First-principles data

## TaS2, sheet, two layers, turned 180°, S over S
PBE+D3(BJ) results
work function: 5.94 eV

## GeSb2S4, two-dimensional (2D) nanosheet, two layers, parallel, S over Sb
rev-vdW-DF2 results
remark: doubtful
work function: 4.93 eV

## CoTe2, two-dimensional (2D) nanosheet
PW91 results
work function: 4.93 eV

## Al2ZnS4, two-dimensional (2D) nanosheet
vdW-DF-cx results
remark: doubtful
work function: 3.16 eV

## ScSbSe2Te, two-dimensional (2D) nanosheet, two layers, turned 180°, Te over Se
PBE+D3(BJ) results
remark: doubtful
work function: 3.92 eV

## B2CTe, sheet, two layers, parallel, B over B
DFT-PBEsol results
remark: doubtful
work function: 2.93 eV

## SnSTe, two-dimensional (2D) nanosheet, two layers, parallel, Te over S
DFT (LDA) results
remark: doubtful
work function: 5.71 eV

## YCl, two-dimensional (2D) nanosheet
DFT (LDA) results
work function: 5.03 eV